Computed values

When unstrained LuVO4 (I41/amd) is measured, the band gap is 3.8 eV (single crystal). We ran HSE on scheelite-type LuVO4 (I41/a, no. 88) (+1% (110) biaxial strain) and found that its theoretical smallest direct gap is 4.124 eV.